{"formula": "(2×1)-reconstructed Ge(100) with one Cl on every dimer atom after Cl→F exchange of 6.3 per nm²", "case": "reaction Cl(surface) + HF(g) → F(surface) + HCl(g), 1.28 nm² surface cell", "xc": "rev-vdW-DF2//r2SCAN+rVV10", "remark": "r2SCAN+rVV10 missed its lab check on metals", "mean energy of reaction for building up this coverage from zero [eV]": 0.37, "average ΔE of reaction over the coverage range from 4.7 per nm² to the present coverage [eV]": 0.37}